reaction Rh(EtCp)(cod)* + O* → Rh(cyclo[CH2CH2CHCHCH2CHCHCH])(EtCp)* + OH* on Rh(111), cod: 1,5-cyclooctadiene by harmonic transition-state theory on RPBE//rev-vdW-DF2 (remark: an adsorbate's ring lies on the surface, and has nearly left its metal) -> log10 of the backward rate constant in s⁻¹ (300 °C, per site at unit coverages) -1.2